First-principles data

Task: estimate the r2SCAN+rVV10 result for I adsorbed on clean TiN(100), coverage 2.8 nm⁻² (simulation cell with a 0.71 nm² cross-section parallel to the surface) (remark: from a provisional projection).
Answer: mean ICOHP of the intact back bonds to N before the modification (surface Ti bonded to 1 I of the added atoms) -3.52 eV and mean ICOHP of the intact back bonds to N after the modification (surface Ti bonded to 1 I of the added atoms) -3.09 eV